Calculated properties

formula & space group & method & formation energy [eV/atom] \\
\hline
monoclinic PtCd$_{2}$Ag$_{2}$ & Cm, No. 8 & r2SCAN & -0.16 \\